DFT results

Formula  Symmetry  Case  Method  Remark  Electronic DOS in a window of about ±0.2 eV centered on the Fermi energy [states/eV per atom]
CaCu2Al2  P4/nmm  (100) surface, 4.1 Å film  GGA-PBEsol  doubtful  0.589